Calculated properties

| compound | space group | case | theory | remark | result |
|---|---|---|---|---|---|
| Zr5AsPTe4 | R3m | - | DFT (LDA) | doubtful: it includes the strain energy of another functional's geometry | enthalpy of formation -1.14 eV/atom |
| tin copper oxide SnCuO2 | #99 | - | DFT (LDA) | doubtful | mean density of states in a window of roughly ±0.2 eV centred on E_F 0.422 states/eV per atom |
| intermetallic NiCu2Al | #166 | +0.75% uniaxial deformation along [0001] | EAM (force field) | - | strain energy 0.313 meV per atom; uniaxial stress (tension positive) 1.040 GPa |
| intermetallic RuNi2Cu2 | #12 | +3% equibiaxial strain in (100) | DFT-PBEsol | - | magnetic moment 0.37 μB/atom |
| intermetallic FePt4Co3 | #115 | - | MACE-MPA-0 (machine-learned potential) | - | volume per atom 13.7 Å³ per atom |
| KScPb2O6 | Amm2 | - | DFT-r2SCAN | - | volume per atom 15.3 Å³ per atom |
| Mo4S5Se3 | #156 | +2% equibiaxial strain in (0001) | rev-vdW-DF2 | - | cell length a 3.281 Å; c 24.92 Å; crystallographic density D_x 5.581 g/cm³; mean nearest-neighbor separation 2.458 Å; distance from molybdenum to the closest atom in its first coordination shell 2.426 Å; maximum first-shell bond length around molybdenum 2.543 Å |
| CsCl-type MnPd | - | - | DFT-PBEsol | not the ground state | magnetic moment 2.23 μB/atom |